First-principles data

* BeTlCl₃(001) slab [C2/m, no. 12], 10.5 Å thin film: TASK calculated energy gap 6.35 eV
* CaLaAgTe₃(110) slab [P2₁/m, no. 11], 7.7 Å thin film: HSE12s calculated energy gap 1.65 eV
* AuHgS [C2/m], (001) surface, 12.9 Å film: EV93 calculated energy gap 0.00 eV
* Ca₂CdSi [Fm3̄m, no. 225]: optB88-vdW calculated energy gap 0.00 eV
* AuAg₃In₈ [Pm3̄m, no. 221]: HISS calculated energy gap 0.00 eV
* MgZn₂S₂Te(100) slab [Imm2, no. 44], 8.0 Å thin film: HISS calculated energy gap 3.03 eV
* AgCuGa₂Se₄ [Amm2, no. 38]: HSE06 hybrid DFT calculated energy gap 0.87 eV
* Mg₅S₄Se(100) slab [I4/mmm, no. 139], 3.7 Å thin film: SG4 calculated energy gap 1.75 eV
* Sc₂ZrAl₆(101̄0) slab [P6/mmm, no. 191], 13.3 Å thin film: r²SCAN+rVV10 calculated energy gap 0.00 eV
* BaMo₃Se₃ [P6₃/m, no. 176]: HISS calculated energy gap 0.00 eV
* Al2SnSi3O11 [P1]: DFT-LDA calculated energy gap 2.26 eV
* BaAuGa(001) slab [P2₁3, no. 198], 10.4 Å thin film: HISS calculated energy gap 0.00 eV